DFT results

V_Mo⁰ in ordered W₀.₅Mo₀.₅S₂ (P6̄m2, No. 187) (supercell size: 24 atoms) was studied in B3LYP (remark: doubtful: the moment doesn't fit the electron count, so bands are partly filled on this k-mesh), where its net μ_spin per cell equals 1.5 μB and its largest on-site spin moment equals 0.179 μB.

Bi_Cd (site 2 of 2) in Cd2 Mg1 Se4 Zn1 (P1, No. 1) (substituted fraction x = 1/8) was studied in HSE06 (remark: doubtful), where its net μ_spin per cell equals 1 μB.

Within PBEsol, Pb_Al in Al2 La1 O6 Y1 (R32, No. 155) (substituted fraction x = 1/8) is found to have a net μ_spin per cell of 0.999 μB and a largest on-site spin moment of 0.266 μB.

Hᵢ⁰ in F8 Hf1 Na3 (Cmcm, No. 63) (supercell size: 24 atoms) was studied in PBE, where its net μ_spin per cell equals 1 μB and its largest on-site spin moment equals 0.310 μB.

Within r2SCANh, Zn substituting for Al in GaAlN2 (P3m1) (11.1% Zn) (remark: doubtful) is found to have a net μ_spin per cell of 0.250 μB and a largest on-site spin moment of 0.031 μB.

A neutral Ga vacancy in MgCdGa4O8 (F-43m) (28-atom cell) was studied in PBE+D3(BJ) (remark: doubtful), where its net μ_spin per cell equals 3 μB.

V_Cl⁰ in VOCl (vanadium oxymonochloride) (Pmmn, No. 59) (24-atom simulation cell, +1.5% equibiaxial strain parallel to (001)) was studied in LDA+U, where its net μ_spin per cell equals 17 μB and its largest on-site spin moment equals 2.202 μB.

Within HSE06, V_As⁰ (site 2 of 2) in ordered AlP₀.₂₅As₀.₇₅ (Amm2, No. 38) (supercell size: 32 atoms) (remark: doubtful) is found to have a net μ_spin per cell of 0.000 μB and a largest on-site spin moment of 0.000 μB.

V_W⁰ in 2H-tungsten(IV) selenide (supercell size: 24 atoms) was studied in optB88-vdW (remark: doubtful: the moment doesn't fit the electron count, so bands are partly filled on this k-mesh), where its net μ_spin per cell equals 0.747 μB and its largest on-site spin moment equals 0.105 μB.

Within PBE, Mg_In in ZnIn₂S₄ (indium zinc sulfide) (Fd3̄m, No. 227) (25% Mg doping) (remark: doubtful: the moment doesn't fit the electron count, so bands are partly filled on this k-mesh) is found to have a net μ_spin per cell of 0.805 μB and a largest on-site spin moment of 0.068 μB.

Within optB88-vdW, As_Te in Ru1 Te1 Ti1 (F4̄3m, No. 216) (substituted fraction x = 1/8) (remark: doubtful) is found to have a net μ_spin per cell of 0.041 μB and a largest on-site spin moment of 0.005 μB.

Si substituting for N (site 3 of 5) in Y2Sc2InN5 (R3m) (1 in 15) was studied in r2SCAN, where its net μ_spin per cell equals 1 μB and its largest on-site spin moment equals 0.253 μB.

V_Sb⁰ (3-fold site) in a sheet of S1 Sb2 Te2 (supercell size: 35 atoms) was studied in PBE (remark: doubtful), where its net μ_spin per cell equals 0.000 μB and its largest on-site spin moment equals 0.000 μB.

Within r2SCAN, C_N (site 4 of 8) in ordered Ge₁.₅Si₁.₅N₄ (Pm, No. 6) (substituted fraction x = 1/16) is found to have a net μ_spin per cell of 0.999 μB and a largest on-site spin moment of 0.420 μB.

V_Mn⁰ in F4 Mn1 Zn1 (Cmmm, No. 65) (supercell size: 24 atoms) was studied in revPBE, where its net μ_spin per cell equals 13 μB and its largest on-site spin moment equals 4.622 μB.

Liᵢ⁰ in Cd5 S2 Se1 Te2 (Cm, No. 8) (supercell size: 30 atoms) was studied in WC (remark: doubtful), where its net μ_spin per cell equals 0.428 μB and its largest on-site spin moment equals 0.041 μB.